Calculated properties

Task: estimate the r2SCAN+rVV10 result for PuCl₄ (plutonium(IV) chloride) (space group P2/c).
Answer: nearest-neighbour Pu–Cl distance 2.47 Å

Task: estimate the r2SCAN+rVV10 result for Se12 Te17 (space group P1).
Answer: distance between nearest selenium atoms 2.39 Å, nearest-neighbour Te–Se distance 2.47 Å and distance between nearest tellurium atoms 2.73 Å

Task: estimate the r²SCAN result for the La-Ni-Zn compound La₂Ni₅Zn₅ (space group Pmmm).
Answer: nearest-neighbour Ni–Zn distance 2.47 Å, distance between nearest zinc atoms 2.53 Å and nearest-neighbour La–Zn distance 2.96 Å

Task: estimate the r²SCAN result for I1 K3 O6 Rb2 (space group C2/m).
Answer: nearest-neighbour I–O distance 1.90 Å, nearest-neighbour K–O distance 2.62 Å and nearest-neighbour Rb–O distance 2.77 Å

Task: estimate the r²SCAN result for lanthanum palladium aluminum silicide (La₂Pd₃Al₄Si) (space group P4̄m2).
Answer: nearest-neighbour Pd–Al distance 2.49 Å, nearest-neighbour Al–Si distance 2.58 Å and nearest-neighbour La–Al distance 3.30 Å

Task: estimate the r²SCAN result for the Sc-Au-In compound Sc₃Au₄In (space group P4/mmm).
Answer: nearest-neighbour Sc–Au distance 2.89 Å and nearest-neighbour Au–In distance 2.97 Å

Q: What does r²SCAN give for Ba5 F2 N4 Zr1 (space group Amm2)?
A: The nearest-neighbour Zr–N distance is 2.10 Å, the nearest-neighbour Ba–N distance is 2.55 Å and the nearest-neighbour Ba–F distance is 2.71 Å.

Task: estimate the r²SCAN result for the Sc-Ru-Sn compound ScRuSn (space group P4/nmm).
Answer: nearest-neighbour Ru–Sn distance 2.71 Å and nearest-neighbour Sc–Ru distance 2.77 Å

Task: estimate the r²SCAN result for europium yttrium tantalum oxide (EuY₂TaO₇) (space group Cmcm).
Answer: nearest-neighbour Ta–O distance 1.97 Å, nearest-neighbour Y–O distance 2.20 Å and nearest-neighbour Eu–O distance 2.34 Å

Task: estimate the r²SCAN result for ordered LaMg₀.₈Zn₀.₂ (space group P4/mmm).
Answer: nearest-neighbour La–Zn distance 3.25 Å and nearest-neighbour La–Mg distance 3.43 Å

Q: What does r2SCAN+U give for thallium copper neptunium oxide (Tl₂CuNp₃O₁₂) (space group P1̄)?
A: The nearest-neighbour Np–O distance is 1.82 Å, the nearest-neighbour Cu–O distance is 1.92 Å and the nearest-neighbour Tl–O distance is 2.74 Å.

Task: estimate the r2SCAN+rVV10 result for yttrium copper telluride (Y₅CuTe₄) (space group I4/m).
Answer: nearest-neighbour Y–Cu distance 2.74 Å and nearest-neighbour Y–Te distance 3.07 Å

Task: estimate the r²SCAN result for the Ti-Nb-Mo compound Ti₂Nb₃Mo₂ (space group C2/m).
Answer: nearest-neighbour Ti–Mo distance 2.72 Å, nearest-neighbour Nb–Mo distance 2.74 Å and distance between nearest niobium atoms 2.75 Å

Q: What does r2SCAN+rVV10 give for samarium indium tin bromide (SmInSnBr₆) (space group P312)?
A: The nearest-neighbour Sm–Br distance is 2.86 Å, the nearest-neighbour Sn–Br distance is 2.96 Å and the nearest-neighbour In–Br distance is 3.24 Å.

Q: What does r²SCAN give for Ti2W (space group I4/mmm)?
A: The nearest-neighbour Ti–W distance is 2.71 Å.

Q: What does r²SCAN give for FeCo6Si3 (space group P21/m)?
A: The nearest-neighbour Co–Si distance is 2.33 Å, the nearest-neighbour Fe–Co distance is 2.40 Å and the distance between nearest cobalt atoms is 2.41 Å.

Task: estimate the r²SCAN result for the La-Pd-Pt-Ga compound LaPdPt₂Ga₂ (space group Cmmm).
Answer: nearest-neighbour Pt–Ga distance 2.57 Å, nearest-neighbour Pd–Ga distance 2.58 Å and nearest-neighbour La–Ga distance 3.25 Å

Q: What does r2SCAN+U give for Na3Mo(PO4)2 (space group P-3m1)?
A: The nearest-neighbour P–O distance is 1.49 Å, the nearest-neighbour Mo–O distance is 2.10 Å and the nearest-neighbour Na–O distance is 2.15 Å.

Q: What does r²SCAN give for Mg9ZnGa2 (space group P4/mmm)?
A: The nearest-neighbour Mg–Ga distance is 3.04 Å, the distance between nearest magnesium atoms is 3.04 Å and the nearest-neighbour Mg–Zn distance is 3.04 Å.

Task: estimate the r2SCAN+U+rVV10 result for C₁₂H₂₂Cl₂CoN₂O₁₂ (space group P1̄).
Answer: nearest-neighbour H–O distance 0.98 Å, nearest-neighbour H–C distance 1.08 Å, nearest-neighbour C–O distance 1.25 Å, nearest-neighbour N–C distance 1.32 Å, distance between nearest carbon atoms 1.38 Å and nearest-neighbour C–Cl distance 1.73 Å

Task: estimate the r2SCAN+rVV10 result for Br1 Ce1 N1 (space group P4/nmm).
Answer: nearest-neighbour Ce–N distance 2.27 Å and nearest-neighbour Ce–Br distance 3.23 Å

Q: What does r²SCAN give for lithium neptunium vanadium sulfide (Li₃NpV₂S₆) (space group C2/m)?
A: The nearest-neighbour V–S distance is 2.46 Å, the nearest-neighbour Li–S distance is 2.51 Å and the nearest-neighbour Np–S distance is 2.65 Å.

Q: What does r²SCAN give for the Ta-W-Mo compound TaW₄Mo₄ (space group I4/mmm)?
A: The distance between nearest molybdenum atoms is 2.70 Å, the distance between nearest tungsten atoms is 2.74 Å and the nearest-neighbour Ta–Mo distance is 2.77 Å.

Q: What does r2SCAN+rVV10 give for cesium cerium praseodymium selenide (Cs₂CePr₂Se₆) (space group C2/m)?
A: The nearest-neighbour Ce–Se distance is 2.86 Å, the nearest-neighbour Pr–Se distance is 2.98 Å and the nearest-neighbour Cs–Se distance is 3.61 Å.

Q: What does r²SCAN give for Cu2In3Ga9 (space group Immm)?
A: The nearest-neighbour Cu–Ga distance is 2.55 Å, the distance between nearest gallium atoms is 2.63 Å and the nearest-neighbour In–Ga distance is 2.97 Å.

Q: What does r²SCAN give for ScNbSi (space group P4/nmm)?
A: The nearest-neighbour Nb–Si distance is 2.72 Å and the nearest-neighbour Sc–Si distance is 2.84 Å.

Q: What does r²SCAN give for the Mg-Ti-Rh-In compound MgTiRhIn (space group P4mm)?
A: The nearest-neighbour Ti–Rh distance is 2.60 Å, the nearest-neighbour Mg–Rh distance is 2.77 Å and the nearest-neighbour Ti–In distance is 3.00 Å.

Q: What does r²SCAN give for erbium osmium germanide (Er₃Os₄Ge₁₃) (space group Pm3̄n)?
A: The nearest-neighbour Os–Ge distance is 2.48 Å, the distance between nearest germanium atoms is 2.58 Å and the nearest-neighbour Er–Ge distance is 3.17 Å.

Task: estimate the r²SCAN result for the Co-Ir-Zn compound CoIr₂Zn (space group R3m).
Answer: nearest-neighbour Co–Ir distance 2.58 Å and nearest-neighbour Ir–Zn distance 2.66 Å

Q: What does r2SCAN+rVV10 give for C6H16In2N2Se5 (space group C2/c)?
A: The nearest-neighbour N–H distance is 1.03 Å, the nearest-neighbour H–C distance is 1.09 Å, the distance between nearest selenium atoms is 2.40 Å, the nearest-neighbour H–Se distance is 2.41 Å and the nearest-neighbour In–Se distance is 2.58 Å.

Q: What does r2SCAN+rVV10 give for As4 Ba9 S15 (space group R3m)?
A: The nearest-neighbour As–S distance is 2.27 Å and the nearest-neighbour Ba–S distance is 3.07 Å.

Task: estimate the r²SCAN result for ordered Cs₀.₈Rb₀.₂F (space group I4/m).
Answer: nearest-neighbour Rb–F distance 2.85 Å and nearest-neighbour Cs–F distance 2.95 Å